LiMg4Fe2H13 in P63/mmc / r2SCAN / average atomic basin volume of lithium from Bader analysis 3.8 Å3 / average atomic basin volume of magnesium from Bader analysis 5.4 Å3 / average atomic basin volume of iron from Bader analysis 11.6 Å3 / average atomic basin volume of hydrogen from Bader analysis 8.2 Å3
ZnSr2O2Br2 in I4/mmm / r²SCAN+rVV10 / NN Zn–O separation 2.04 Å / NN Sr–O separation 2.60 Å / NN Zn–Br separation 2.93 Å
AlPd5Y3 in Imma / r2SCAN / electric field gradient Vzz at Al 0.51 ×10²¹ V/m² / Al quadrupolar asymmetry parameter ηQ 0.63 / magnitude of the Al quadrupole coupling constant 1.80 MHz / highest nuclear quadrupole resonance frequency of aluminum 0.505 MHz
Zn2EuGe2 in I4/mmm / r2SCAN / plasma energy 3.55 eV / rms electron group velocity at EF 5.60 ×10⁵ m/s / ρλ 24.8 ×10⁻¹⁶ Ω m² / ωp,min 3.41 eV / largest principal value of ωp 3.61 eV / ρλ along the most favorable axis 23.6 ×10⁻¹⁶ Ω m²
Co3La2Si in R-3m / r2SCAN / magnitude of the Co quadrupole coupling constant 39.7 MHz / highest nuclear quadrupole resonance frequency of cobalt 8.25 MHz / electric field gradient Vzz at Si -0.34 ×10²¹ V/m² / Si quadrupolar asymmetry parameter ηQ 0.57
In4IrRhBa2 in Amm2 / r2SCAN / N(EF) 0.45 per eV per atom
PdBa3As4 in Immm / r²SCAN+rVV10 / wavelength at the reflectance minimum 400 nm / dip reflectivity R_dip 36 %
Ga3Ni12W in P4/mmm / r2SCAN / W 5d PDOS at EF (states/eV/W atom) 0.35 / Ni 3d PDOS at EF (states/eV/Ni atom) 0.38 / Ga 4s PDOS at EF (states/eV/Ga atom) 0.028 / Ga 4p PDOS at EF (states/eV/Ga atom) 0.11